First-principles data

When the gas-phase abstraction Ir(acac)(CO)2 + O → Ir(CH3C(O)CHC(CH2)O)(CO)2 + OH (acac: acetylacetonate) is calculated with PW6B95-D3(BJ)//ωB97X-D3(BJ) (remark: the same calculation in ωB97M-V missed its lab check on transition metals' reaction enthalpies), the enthalpy of reaction at 298 K is -39.4 kJ mol⁻¹.
When the gas-phase ligand exchange Rh(EtCp)(cod) + Al(CH3)3 → Rh(CH3)(cod) + Al(EtCp)(CH3)2 (cod: 1,5-cyclooctadiene) is calculated with ωB97M-V//ωB97X-D3(BJ) (remark: not checked against measurements), the enthalpy of reaction at 298 K is 158.2 kJ mol⁻¹, the ΔrG(100 °C, 1 bar) is 149.1 kJ mol⁻¹, the ΔrG(200 °C, 1 bar) is 145.9 kJ mol⁻¹, the ΔrG(300 °C, 1 bar) is 142.6 kJ mol⁻¹ and the ΔrG(400 °C, 1 bar) is 139.1 kJ mol⁻¹.
When the gas-phase silylation Ti(CH3)Cl3 + SiHCl3 → Ti(SiCl3)Cl3 + CH4 is calculated with ωB97M-V//ωB97X-D3(BJ) (remark: not checked against measurements), the enthalpy of reaction at 298 K is -1.7 kJ mol⁻¹, the ΔrG(100 °C, 1 bar) is 11.2 kJ mol⁻¹, the ΔrG(200 °C, 1 bar) is 16.6 kJ mol⁻¹, the ΔrG(300 °C, 1 bar) is 22.5 kJ mol⁻¹ and the ΔrG(400 °C, 1 bar) is 28.7 kJ mol⁻¹.
When the gas-phase ligand-exchange reaction ScBr3 + SiCl(CH3)3 → ScBr2Cl + SiBr(CH3)3 is calculated with PBE0-D3(BJ)//ωB97X-D3(BJ) (remark: not checked against measurements), the enthalpy of reaction at 298 K is 3.7 kJ mol⁻¹.